inverse perovskite Sc3AlC, substitutional Ga on the Al site (Ga(Al)), 12.5% Ga / PBEsol / electronic density of states near the Fermi level (within about 0.4 eV) 0.360 states/eV per atom